Computed values

TiBaSb2 in I-42d, (110) surface plane by r²SCAN+rVV10 → surface energy 0.35 J/m2
Ru2Cr3Ge2 in P4/mmm, (001) surface plane by r2SCAN → surface energy 1.53 J/m2